Simulation summary

| crystal | theory | elastic stiffness C11 [GPa] | elastic stiffness C12 [GPa] | elastic stiffness C13 [GPa] | elastic stiffness C33 [GPa] | elastic stiffness C44 [GPa] | elastic stiffness C14 [GPa] |
|---|---|---|---|---|---|---|---|
| r-BN | r2SCAN+rVV10 and r2SCAN | 934 | 204 | -0.8 | 38.3 | 6.9 | 4.0 |